First-principles data

ordered Na₀.₅Li₀.₅H [P4/mmm, No. 123]; r²SCAN; V/N 11.3 Å3/atom
AlC₃Hf₂W₂ [P3̄m1, No. 164], neutral W on the Hf site (W_{Hf}) (3-fold site), relative to the pure elements, supercell of 48 atoms; r²SCAN (remark: doubtful: it includes the strain energy of another functional's geometry); formation enthalpy 1.61 eV
AlN, sheet; revPBE+D3(BJ); theoretical band gap Eg 2.95 eV
(010)-oriented CHf₂N surface [C2/m, No. 12], film thickness 6.5 Å; PBE; work function Φ 3.39 eV
ordered Hf₀.₄Zr₀.₂Ti₀.₄N [R3m, No. 160], Ta atom occupying a Zr lattice site (Ta_{Zr}), on 1 of 4 sublattice sites; LDA; substitution energy 1.55 eV
Cs2Li2BrCl3 [P-4m2]; PBEsol (remark: doubtful); harmonic average of the effective mass of holes over crystal directions 0.949 m0
GeNiPdSi, (010) surface slab, approximately 12 Å thick, indexed in the ordered unit cell, with V on the outermost Ge sites; PBE; work function Φ 3.81 eV
Al₂InSSe₂, nanosheet; PBE+D3(BJ) (remark: doubtful); electron affinity χ 3.78 eV
(100)-oriented Ir₃Ni₂ surface [C2/m, No. 12], film thickness 3.8 Å; PBEsol; work function Φ 5.38 eV
(101̄0)-oriented hcp Ni surface [P6₃/mmc, No. 194], film thickness 8.6 Å; PBE; DOS near EF (about ±0.2 eV) 1.890 states/eV per atom; spin polarization near EF -82.12 %; largest single-site spin moment (m_max) 0.721 μ_B
(010)-oriented CdSb surface [Pbca, No. 61], film thickness 8.3 Å; PBEsol; valence band maximum below the vacuum level 4.48 eV
(112̄0)-oriented ordered CdS₀.₂Te₀.₈ surface [R3m, No. 160], film thickness 4.6 Å; r²SCAN; electron affinity χ 3.41 eV